First-principles data

With HSE06 on r2SCAN+rVV10 geometries, we obtain for a free-standing (001) film of 6 cation layers cut from polar orthorhombic (Pca21) ZrO2 (polar axis c, with 1 × (O replaced by NH) on each face per 27 Å² cell, faces named by its polarization as cut) (remark: not checked against measurements) a bulk energy difference ΔE, parent phase minus monoclinic (P21/c) phase of 62.7 meV per cation.
Calculations on an unsupported 3-cation-layer (010) slab cleaved from ferroelectric o-Hf0.5Zr0.5O2 (Pca21) (polar axis c, Hf and Zr in alternate planes, bare) with LDA on r2SCAN+rVV10 geometries (remark: not checked against measurements) yield a bulk energy difference ΔE, parent phase minus monoclinic (P21/c) phase of 43.3 meV per cation.
Calculations on a freestanding (110)-oriented tetragonal HfO2 (P42/nmc) thin film with a thickness of 6 cation layers (indexed on a 3.6 × 3.6 × 5.2 Å cell, with 2 × (O replaced by NH) on each face per 26 Å² cell) with PBEsol on r2SCAN+rVV10 geometries (remark: not checked against measurements) yield a bulk energy difference ΔE, parent phase minus monoclinic (P21/c) phase of 134.8 meV per cation.